formula; symmetry; case; functional; V/N [Å³ per atom]
ordered Ga0.6Al0.4As; I-4m2; under biaxial strain of -2% in the (001) plane; GFN1-xTB (tight binding); 22.6